formula & symmetry & system & theory & remark & result \\
\hline
C$_5$Ta$_4$Zr & I4/mmm & - & DFT-r2SCAN & - & formation energy -0.80 eV atom⁻¹ \\
Ti5ZnGa2 & I4/mmm & (100) surface, 9.9 Å film & DFT-PBEsol & - & surface energy 1.89 J/m^2 \\
Ca$_2$Ir$_3$RuSi$_4$ & P$\bar{4}$m2 & La replacing Ca, 1 out of 8 & DFT-r2SCAN & - & substitutional energy -0.67 eV \\
CaYIr & - & (110) film, about 7 Å thick & vdW-DF2 & - & IP 2.68 eV \\
Al$_4$Ge$_2$NiY(11$\bar{2}$0) surface & R$\bar{3}$m & 6.1 Å thin film & DFT-r2SCAN & - & surface energy 1.39 J/m^2 \\
CdMgO$_4$Zn$_2$ & Pmmm & - & SevenNet-0 (machine-learned potential) & - & formation energy -1.57 eV atom⁻¹ \\
O$_6$OsSr$_2$ & P$\bar{3}$ & neutral vacancy on the Sr sublattice, periodic cell with 27 atoms & TM & - & calculated widest band gap in the vicinity of the Fermi level 1.045 eV; calculated energy gap between occupied and unoccupied states 1.045 eV \\
Al$_4$Cu$_2$Ni$_3$Pt(11$\bar{2}$0) surface & P3m1 & 6.0 Å thin film & DFT-PBEsol & - & calculated E$_g$ 0.00 eV \\
S$_7$TaTeW$_3$ & P3m1 & I replacing S (site 4 of 7), 1 out of 28 & DFT (LDA) & - & near-Fermi-level density of states (DOS, window half-width ≈ 0.4 eV) 0.295 states/eV per atom \\
Bi$_2$CaO$_4$(0 0 1) surface & C2/m & 12.2 Å thin film & DFT (LDA) & doubtful: it includes the strain energy of another functional's geometry & surface energy 0.36 J/m^2 \\
AsMg$_2$Ni$_3$ & P6$_3$/mmc & In replacing Mg, 1 out of 12 & DFT-r2SCAN & - & substitutional energy 0.45 eV \\
AuCo$_2$Si$_4$ & R$\bar{3}$m & Ag replacing Au, 1 out of 4 & DFT-PBEsol & - & substitutional energy 0.58 eV \\